First-principles data

a-InGaZnO₄, O atom (bonded to 2 Ga and 1 Zn; 3.03 Å from the defect) at an O vacancy holding one H (charge -1; as H on metal; the missing O was bonded to 1 Ga and 2 Zn; nearest metals Ga at 1.8 Å, Zn at 2.1 Å, In at 2.5 Å, Zn at 3.0 Å and Zn at 3.4 Å) by HSE06 on r2SCAN geometries (remark: such values missed their lab check; a learned potential made the glass; metals trap two of the electrons, and in HSE06 such forms are almost never as stable as charge +1; includes a lasting rearrangement of the glass) => C_Q(¹⁷O) 5.57 MHz
rock-salt YTe (Fm-3m), r2SCAN structure by HSE06 + Boltzmann transport with a constant mean free path (remark: not checked against measurements; without dispersion, so weakly bound layers or chains may lie too far apart; the lattice has imaginary phonons at 295 K in one or more functionals) => [ρ(B) − ρ(0)]/ρ(0) (orbital, B ⊥ J, mean of three axes, Bλ = 100 T nm) 0.87 %, [ρ(B) − ρ(0)]/ρ(0) (orbital, B ⊥ J, mean of three axes, Bλ = 1000 T nm) 14 %, orbital Δρ∥/ρ0 averaged over three axes at Bℓ = 100 T·nm 0.49 %, orbital Δρ∥/ρ0 averaged over three axes at Bℓ = 1000 T·nm 3.3 %